DFT results

antiperovskite Lu3AlC (Pm-3m) / r2SCAN / Poisson's ratio (Hill) 0.167 / longitudinal sound velocity v_l (polycrystalline) 4.779 km/s / transverse acoustic velocity v_T in polycrystalline form 3.022 km/s / elastic Debye temperature θ_D 358.0 K
Pt7Pb (No. 225) / r2SCAN / Poisson's ratio (Hill) 0.411 / longitudinal sound velocity v_l (polycrystalline) 3.784 km/s / transverse acoustic velocity v_T in polycrystalline form 1.470 km/s / elastic Debye temperature θ_D 196.0 K
VNi7 (P-6m2) / HSE06 / Poisson's ratio (Hill) 0.344 / longitudinal sound velocity v_l (polycrystalline) 6.046 km/s / transverse acoustic velocity v_T in polycrystalline form 2.945 km/s / elastic Debye temperature θ_D 448.4 K
SrSiS3 (Pm-3m) / r2SCAN / Poisson's ratio (Hill) 0.263 / longitudinal sound velocity v_l (polycrystalline) 6.132 km/s / transverse acoustic velocity v_T in polycrystalline form 3.475 km/s / elastic Debye temperature θ_D 422.6 K
Ti7AlN2 (No. 225) / PBEsol / Poisson's ratio (Hill) 0.295 / longitudinal sound velocity v_l (polycrystalline) 7.797 km/s / transverse acoustic velocity v_T in polycrystalline form 4.205 km/s / elastic Debye temperature θ_D 581.8 K
TaW2 (No. 227) / HSE06 / Poisson's ratio (Hill) 0.332 / longitudinal sound velocity v_l (polycrystalline) 4.880 km/s / transverse acoustic velocity v_T in polycrystalline form 2.450 km/s / elastic Debye temperature θ_D 316.7 K
As2Te3 (arsenic(III) telluride) (No. 12) / r2SCAN+D3(BJ) / Poisson's ratio (Hill) 0.254
SnZn3 (Pm-3m) / PBEsol / Poisson's ratio (Hill) 0.442
Ba2PtNiSe6 (Fm-3m) / r2SCAN / Poisson's ratio (Hill) 0.441 / longitudinal sound velocity v_l (polycrystalline) 3.403 km/s / transverse acoustic velocity v_T in polycrystalline form 1.104 km/s / elastic Debye temperature θ_D 128.6 K
rock-salt sodium hydride / AM05 / Poisson's ratio (Hill) 0.161 / longitudinal sound velocity v_l (polycrystalline) 5.814 km/s / transverse acoustic velocity v_T in polycrystalline form 3.696 km/s / elastic Debye temperature θ_D 499.4 K
SrPd5 (No. 216) / HISS / Poisson's ratio (Hill) 0.361 / longitudinal sound velocity v_l (polycrystalline) 4.005 km/s / transverse acoustic velocity v_T in polycrystalline form 1.869 km/s / elastic Debye temperature θ_D 238.5 K
Nb6WSi (No. 200), keeping the V6WSi lattice / PBEsol / Poisson's ratio (Hill) 0.355 / longitudinal sound velocity v_l (polycrystalline) 7.464 km/s / transverse acoustic velocity v_T in polycrystalline form 3.535 km/s / elastic Debye temperature θ_D 500.9 K
Si3Sb4 (No. 215) / PBEsol / Poisson's ratio (Hill) 0.290 / longitudinal sound velocity v_l (polycrystalline) 4.025 km/s / transverse acoustic velocity v_T in polycrystalline form 2.188 km/s / elastic Debye temperature θ_D 241.3 K
Mg2Y6N (No. 225) / r2SCAN / Poisson's ratio (Hill) 0.213 / longitudinal sound velocity v_l (polycrystalline) 5.017 km/s / transverse acoustic velocity v_T in polycrystalline form 3.030 km/s / elastic Debye temperature θ_D 332.9 K
CoPt2Pd (P4/mmm) / PBEsol / Poisson's ratio (Hill) 0.320 / longitudinal sound velocity v_l (polycrystalline) 4.801 km/s / transverse acoustic velocity v_T in polycrystalline form 2.468 km/s / elastic Debye temperature θ_D 342.7 K
TaCr2 (Fd-3m) / r2SCAN / Poisson's ratio (Hill) 0.354 / longitudinal sound velocity v_l (polycrystalline) 5.672 km/s / transverse acoustic velocity v_T in polycrystalline form 2.698 km/s / elastic Debye temperature θ_D 378.1 K
CoNiAgCu (No. 25) / r2SCAN / Poisson's ratio (Hill) 0.352 / longitudinal sound velocity v_l (polycrystalline) 4.841 km/s / transverse acoustic velocity v_T in polycrystalline form 2.313 km/s / elastic Debye temperature θ_D 332.1 K
ZrRuCoAl (No. 216) / r2SCAN / Poisson's ratio (Hill) 0.266 / longitudinal sound velocity v_l (polycrystalline) 6.506 km/s / transverse acoustic velocity v_T in polycrystalline form 3.674 km/s / elastic Debye temperature θ_D 498.5 K
Li3VO4 (trilithium vanadate) (No. 217) / r2SCAN / Poisson's ratio (Hill) 0.207 / longitudinal sound velocity v_l (polycrystalline) 7.662 km/s / transverse acoustic velocity v_T in polycrystalline form 4.657 km/s / elastic Debye temperature θ_D 755.6 K
KMgCl3 (Pm-3m) / HSE06 / Poisson's ratio (Hill) 0.257 / longitudinal sound velocity v_l (polycrystalline) 5.142 km/s / transverse acoustic velocity v_T in polycrystalline form 2.940 km/s / elastic Debye temperature θ_D 333.6 K
TiMo4In (F-43m), on the lattice of TiFe4In / r2SCAN / Poisson's ratio (Hill) 0.363 / longitudinal sound velocity v_l (polycrystalline) 7.400 km/s / transverse acoustic velocity v_T in polycrystalline form 3.427 km/s / elastic Debye temperature θ_D 479.4 K
Ga4AsBi3 (No. 215) / PBEsol / Poisson's ratio (Hill) 0.289 / longitudinal sound velocity v_l (polycrystalline) 3.331 km/s / transverse acoustic velocity v_T in polycrystalline form 1.815 km/s / elastic Debye temperature θ_D 195.6 K
BaSrScTiO6 (No. 216) / HSE06 / Poisson's ratio (Hill) 0.266 / longitudinal sound velocity v_l (polycrystalline) 7.228 km/s / transverse acoustic velocity v_T in polycrystalline form 4.084 km/s / elastic Debye temperature θ_D 572.9 K
Rb2O (dirubidium oxide) (No. 225), keeping the K2O lattice / LDA / Poisson's ratio (Hill) 0.368 / longitudinal sound velocity v_l (polycrystalline) 4.424 km/s / transverse acoustic velocity v_T in polycrystalline form 2.020 km/s / elastic Debye temperature θ_D 250.7 K
Rh7Al (No. 225) / r2SCAN / Poisson's ratio (Hill) 0.267 / longitudinal sound velocity v_l (polycrystalline) 6.373 km/s / transverse acoustic velocity v_T in polycrystalline form 3.593 km/s / elastic Debye temperature θ_D 497.4 K
CoNi3 (No. 139) / r2SCAN / Poisson's ratio (Hill) 0.304 / longitudinal sound velocity v_l (polycrystalline) 6.181 km/s / transverse acoustic velocity v_T in polycrystalline form 3.280 km/s / elastic Debye temperature θ_D 497.6 K
Rb3NiH6 (No. 225) / r2SCAN / Poisson's ratio (Hill) 0.294 / longitudinal sound velocity v_l (polycrystalline) 3.258 km/s / transverse acoustic velocity v_T in polycrystalline form 1.761 km/s / elastic Debye temperature θ_D 231.8 K
Mo3IrN (Pm-3m) / r2SCAN / Poisson's ratio (Hill) 0.276 / longitudinal sound velocity v_l (polycrystalline) 6.663 km/s / transverse acoustic velocity v_T in polycrystalline form 3.706 km/s / elastic Debye temperature θ_D 516.2 K
Ti3HfO (No. 221) / r2SCAN / Poisson's ratio (Hill) 0.272 / longitudinal sound velocity v_l (polycrystalline) 5.884 km/s / transverse acoustic velocity v_T in polycrystalline form 3.294 km/s / elastic Debye temperature θ_D 442.1 K
HfSb (P213) / PBEsol / Poisson's ratio (Hill) 0.273 / longitudinal sound velocity v_l (polycrystalline) 4.236 km/s / transverse acoustic velocity v_T in polycrystalline form 2.369 km/s / elastic Debye temperature θ_D 282.3 K
cubic dimagnesium stannide / PBEsol / Poisson's ratio (Hill) 0.231 / longitudinal sound velocity v_l (polycrystalline) 4.768 km/s / transverse acoustic velocity v_T in polycrystalline form 2.820 km/s / elastic Debye temperature θ_D 315.8 K [expt.: Debye temperature = 240 K]
Y4Ir7Ge6 (No. 229) / PBEsol / Poisson's ratio (Hill) 0.247 / longitudinal sound velocity v_l (polycrystalline) 5.060 km/s / transverse acoustic velocity v_T in polycrystalline form 2.931 km/s / elastic Debye temperature θ_D 377.8 K